DFT results

PET-OMat-S (machine-learned potential) run on MoS4W, 2D sheet, in-plane uniaxial ε = +2%, ⊥ shortest lattice translation (remark: without LO-TO splitting) finished: top zone-centre optical mode = 444 1/cm